First-principles data

Formula, Symmetry, System, Method, Remark, Result
reactant complex (RC) of the oxidative addition Pt(CH3)2(CO)(g) + HBr(g) → PtH(CH3)2Br(CO)(g), -, singlet state, ωB97X-D3(BJ), -, "entropy with respect to the infinitely separated reactants (298 K, 1 bar) -140.8 J/(mol K); sum of Hirshfeld charges on the atoms of the first reactant -0.19 e"
"hydroxylated α-cristobalite SiO2(101) (single silanols, 4.9 OH/nm²)", -, "band of the symmetric N-C stretch of CH3 bonded to N (one mode per cell) at the reacting site after the step O-Hf(C5H5)(NMe2)2* → O-HfH(C5H5)(NMe2)* + MeN=CH2 (earlier: HfCp(NMe2)3 binds at O-H and loses NMe2 as HNMe2), supercell cross-section 1.6 nm²", r2SCAN+rVV10, such values missed their lab check in r2SCAN+rVV10; the product may have lower forms, harmonic frequency ω 958 1/cm; harmonic wavenumber with deuterium substituted for hydrogen 842 1/cm
aluminum nitride AlN, -, "B_Al–O_N center, charge 0, spin 1/2, about Cs symmetry, nucleus: Al with 4 N at 1.88 to 1.93 Å and 1 B at 2.46 Å, 2.46 Å from the atom with the most spin, mean of 2 alike", DD-PBE0 on HSE06 geometries, -, ²⁷Al CQ -2.31 MHz; ∫(ρ↑ − ρ↓) dV over the atom's Voronoi cell 0.068 electrons
peracetic acid oxidation of the Si–C bond of the low-k organosilicate model cluster Si(OSiH3)(OH)2–CH3 in water, -, "stepwise oxidation mechanism, 3 additional explicit waters, etchant concentration 1 mol/L", PBE0-D3(BJ)/SMD//B3LYP-D4, this method missed its lab check, "free energy of the pre-reaction complex with respect to the isolated reactants at 25 °C 14.1 kJ mol⁻¹; Gibbs activation energy ΔG‡ of TS1 measured from the separate reactants (4 H transfers with formation of the Si-O bond, 25 °C) 103.1 kJ mol⁻¹; relative Gibbs energy of the intermediate adduct (25 °C, separated reactants taken as zero) 64.3 kJ mol⁻¹; Gibbs energy of the second transition state relative to the separated reactants (C-O forms, Si-C breaks, O-O breaks and 3 H transfers, 25 °C) 138.2 kJ/mol; product-complex free energy at 25 °C, referenced to the free reactants -319.1 kJ mol⁻¹"
ferroelectric orthorhombic HfO2, -, "Al_Hf, overall spin moment 1 μB when the defect charge is 0, 0 μB when it is -1", DFT-HSE06, "the same atoms are lower as another defect; such barriers missed their lab check, and real ones can be far lower", "classical activation energy for electron capture at charge 0, from the CC diagram 2.33 eV"
diffusion of subsurface F toward the Al/Ru-terminated RuAl(110) surface, -, "F adlayer at 5.3 at./nm² (4 at./cell), only the most weakly held atom starting below the surface, from its energetically preferred site within a depth of 2.15 Å to its preferred surface site", BEEF-vdW + harmonic transition-state theory on rescaled rev-vdW-DF2 geometries and vibrations, "not checked against measurements; almost no barrier, so only a formal rate", log₁₀(k/s⁻¹) at 200 °C 13.0; log₁₀(k/s⁻¹) at 300 °C 13.1; log₁₀(k/s⁻¹) at 400 °C 13.1
the gas-phase dissociative ionization e⁻ + Rh(dmae) → Rh⁺ + dmae + 2 e⁻, -, dmae: 2-dimethylaminoethoxo, CCSD(T)//ωB97X-D3(BJ), not checked against measurements; a ground state's spin is unsure; an atom's spin-orbit lowering may be too small, thermodynamic threshold energy at 0 K 10.92 eV
"sphalerite-structure GaN:(Mg,W) with 37.5 at.% Mg and 12.5 at.% W relative to all cations", -, "fully relaxed, single Ga24Mg18W6N48 SQS", DFT-PBEsol, not checked against measurements, E − Ewz -28.4 meV per formula unit
C-type Y2O3, -, "Al_Y–Zr_Y center, charge 0, spin 1/2, on the Y site with 6 O at a mean 2.28 Å and the Y site with 6 O at a mean 2.28 Å, about C1 symmetry, nucleus: O with 4 Y at 2.23 to 2.29 Å, 2.27 Å from the atom with the most spin", DFT-HSE06, -, net p-electron spin within the atom's projector augmented-wave sphere 0.014 electrons
ordered Hf0.5Zr0.5O2, Pc, "Al_Zr–Ga_Hf center, defect with net charge -2 in the polar orthorhombic polymorph, (001) planes occupied alternately by hafnium and zirconium", DFT-r2SCAN, -, net atomic charge from Bader analysis for one O atom 4.2 Å from the center of the defect -1.29 e; net atomic charge from Bader analysis for one O atom 4.4 Å from the center of the defect -1.32 e; net atomic charge from Bader analysis for one Zr atom 4.5 Å from the center of the defect 2.67 e
MgF2 (110) surface, -, "ligand transfer F* + AlCl(CH3)2 → Cl* + AlF(CH3)2, which hands Cl to a top Mg atom (originally bonded to 5 F), 1.58 nm^2 surface supercell", rev-vdW-DF2//r2SCAN+rVV10, not checked against measurements; the ligand ends on another atom, ΔE_rxn from the most strongly bound state found to the separated products 1.95 eV
"OH/H-terminated Si(100)-(2×1) (one of each per dimer, all OH on the same side of the dimer row)", -, "reaction O-H* + O-InMe2* → (O)2InMe* + CH4 (later ligand exchange; following O-H* + InMe3 → O-InMe2* + CH4; the grafted In is bonded to one O and one OH of the surface), slab area 1.18 nm² per cell", HSE06-D3(BJ)//r2SCAN+rVV10 with a ωB97M-V cluster correction, not checked against measurements, reaction energy ΔE with the products at infinite separation 0.08 eV; reaction energy excluding product desorption -0.14 eV; desorption energy E_des of the gaseous product 0.22 eV
clean Ru(0001), -, "band of the C-H stretch of CH3 bonded to two Ru (the higher in wavenumber of 2 such; one mode per cell) at the reacting site after the step AlMe3 → AlMe2* + Me*, supercell cross-section 1.0 nm²", rev-vdW-DF2, not checked against measurements; the product may have lower forms, IIR per cell (E ⊥ surface) 3.1 km/mol
gas-phase protolysis Ru(MeCp)2 + HCl → Ru(MeCp)Cl + MeCpH, -, MeCpH: 1-methylcyclopentadiene, transition-state theory with Eckart tunneling on PBE0-D3(BJ)//ωB97X-D3(BJ), the same calculation in ωB97M-V missed its lab check on rates, log10 of the high-pressure-limit rate constant (cm³ molecule⁻¹ s⁻¹) at 100 °C -32.4; log10 of the high-pressure-limit rate constant (cm³ molecule⁻¹ s⁻¹) at 200 °C -27.7; log10 of the high-pressure-limit rate constant (cm³ molecule⁻¹ s⁻¹) at 300 °C -25.1; log10 of the high-pressure-limit rate constant (cm³ molecule⁻¹ s⁻¹) at 400 °C -23.2
interstitial F at the coincidence interface of tetragonal MoSi2(110) with N-terminated WC-type TaN(0001), -, "one solute atom per 0.71 nm², matched at 4:9 surface cells, rotated by 0.1°, TaN strained by 2.8% and 2.5%", DFT-PBEsol, "the same calculation in r2SCAN missed its lab check; an idealized interface, with no sites tried inside the TaN; the fracture surfaces are metastable", "change in Griffith work of interfacial separation per solute atom (Rice-Wang, negative if embrittling), solute on the TaN fracture surface -2.64 eV"
gas-phase reaction Zr(N(CH3)2)4 + N2H4 → Zr(N(CH3)2)3(NH2NH) + HN(CH3)2, -, -, PW6B95-D3(BJ)//ωB97X-D3(BJ), the same calculation in ωB97M-V missed its lab check on activation energies, enthalpy of the singlet transition state relative to the separated reactants at 298 K -16.7 kJ mol⁻¹
interstitial O near the Al2O3/GaN(0001) interface, -, "5.9 Å into the GaN from interface 1, the Ga face, (0001), of GaN against Al2O3, bonded to 4 Ga at charge +2, bonded to 3 Ga + 1 N at charge 0", DFT-HSE06, one site in one model; includes a wider rearrangement of the stack; the defect moves or rebonds away from this site; this method missed its lab check; includes rebonding, ε_vert(+1→0) − E_VBM(GaN) 2.98 eV; Franck-Condon relaxation energy in charge state 0 after the vertical transition from +1 1.41 eV; ε_vert(0→+1) − E_VBM(GaN) -0.29 eV; Franck-Condon relaxation energy in charge state +1 after the vertical transition from 0 1.86 eV; configuration coordinate displacement ΔQ for the +1/0 transition 13.0 amu^½ Å
GaAl7N8, Cm, "Br on N's site, an ordered alloy, on the 4b site with 3 Al + 1 Ga neighbours at a mean 1.90 Å", r2SCAN with HSE06 band edges, the host's gap may be too narrow, (+2/+1) double donor level above the valence band 4.24 eV; (+2/+1) double donor level below the conduction band 0.99 eV; (+1/0) donor level above the valence band 4.64 eV; (+1/0) donor level below the conduction band 0.59 eV
isolated platinum adatom on the (111) surface of gold subjected to 1.5% tensile biaxial strain, -, -, r2SCAN+rVV10, this method missed its lab check on metal adatoms, ΔE_ads from the free atom (negative = exothermic) -4.334 eV
oxo-transfer reaction Pt(PF3)3 + N2O → PtO(PF3)3 + N2 in the gas phase, -, -, ωB97M-V//ωB97X-D3(BJ), "this method missed its lab check on transition metals' reaction enthalpies; a species has a lower, rearranged form; strong spin-orbit coupling is left out; a species is a high-lying triplet, not what would really form", 298 K reaction enthalpy 70.6 kJ mol⁻¹; Gibbs free energy of reaction at 100 °C and 1 bar 62.0 kJ mol⁻¹; Gibbs free energy of reaction at 200 °C and 1 bar 59.7 kJ mol⁻¹; Gibbs free energy of reaction at 300 °C and 1 bar 57.4 kJ mol⁻¹; Gibbs free energy of reaction at 400 °C and 1 bar 54.9 kJ mol⁻¹
zinc-blende GaP, F-43m, "Os on Ga's site, charge +1, atom: P with 1 Os at 2.27 Å and 3 Ga at 2.41 Å, 2.3 Å from the defect", HSE06 ΔSCF on r2SCAN geometries, "such values missed their lab check, which had only other elements; one k-point can split like atoms by about 0.3 eV", P 2p XPS chemical shift relative to the defect-free host 0.66 eV
4H-SiC, -, "Be_Si–N_C center, polytype 4H, defect charge -1, positions: Si (4-fold C coordination, 1.89-1.90 Å) and C (4-fold Si coordination, 1.88-1.90 Å)", DFT-r2SCAN, -, average Bader charge of 3 Si atoms 2.3 Å from the defect center 2.79 e; average Bader charge of 3 C atoms 2.4 Å from the defect center -2.76 e; average Bader charge of 6 Si atoms 3.2 Å from the defect center 2.73 e; average Bader charge of 3 Si atoms 3.9 Å from the defect center 2.73 e; average Bader charge of 3 C atoms 3.9 Å from the defect center -2.74 e
gallium nitride GaN, -, "Mo_Ga, charge +2, spin 1/2, about Cs symmetry, nucleus: Ga with 4 N at 1.92 to 2.01 Å, 3.26 Å from the atom with the most spin, mean of 2 alike", DD-PBE0 on HSE06 geometries, -, ⁶⁹Ga nuclear quadrupole coupling eQV_zz/h 25.3 MHz; ∫(ρ↑ − ρ↓) dV over the atom's Voronoi cell 0.011 electrons
SiH3 adsorbed on Si-terminated IrSi(011) (axes b < a < c) with 7.6 Si per nm² adsorbed beforehand, -, cell cross-section 1.57 nm^2, rev-vdW-DF2, this method missed its lab check on clean surfaces; an adsorbed state may be short-lived, change in E_ads with respect to the pristine surface (positive = less strongly bound) 0.73 eV